formula	space group	case	method	remark	top optical phonon [cm-1]
RuTiBa2O6	Amm2	-	MACE-MPA-0 (machine-learned potential)	without LO-TO splitting	576
Bi2SSeTe	-	2D sheet	PBE+D3	without LO-TO splitting	224
SnHfPb3O7	I4mm	-	MACE-MPA-0 (machine-learned potential)	without LO-TO splitting	658
SbGa2As3	P3m1	-	PET-OMAD-S (machine-learned potential)	without LO-TO splitting	264